Simulation summary

SevenNet-l3i5 (machine-learned potential) gives NbYO4 in P2/c, monoclinic (remark: without LO-TO splitting) a highest optical phonon frequency at Γ of 771 1/cm. Experimentally, NbYO4 (M fergusonite (monoclinic), C2/c) has a highest zone-centre phonon of 832 cm⁻¹ (Raman-active modes only, Raman spectroscopy).